Calculations on gaseous OsMe (name: methylosmium) with ωB97M-V//ωB97X-D3(BJ) yield an Os 6s weight in the hole orbital created by vertical ionization of 63 %, an Os 5d weight in the hole orbital created by vertical ionization of 33 % and a r.m.s. radius of the orbital that loses an electron on vertical ionisation of 1.6 angstrom.